NiCuLi$_2$F$_6$ (space group P2$_1$/c) by r²SCAN+U -> ΔH$_f$ -2.49 eV per atom
Bi$_2$PtOsZr$_2$ (space group I-42d) by DFT (r2SCAN) -> ΔH$_f$ -0.62 eV per atom